First-principles data

HSE06 on r2SCAN geometries gives an In atom (bonded to 6 O; 3.66 Å from the defect) at an O vacancy holding one H (charge +1; as H on metal; the missing O was bonded to 2 Ga and 1 Zn; nearest metals Zn at 2.2 Å, Ga at 2.2 Å, Ga at 2.4 Å, Zn at 2.8 Å and Ga at 3.2 Å) in amorphous InGaZnO4 (remark: such values missed their lab check, which had only other elements; a learned potential made the glass) a quadrupole coupling C_Q of ¹¹⁵In of 208 MHz.